DFT results

| compound | space group | case | method | electronic density of states near the Fermi level (within about 0.2 eV) [states/eV per atom] |
|---|---|---|---|---|
| IrSb2Zr6 | P-62m | ε_biax = -1.2% in the (0001) plane | MS-PBEl | 0.831 |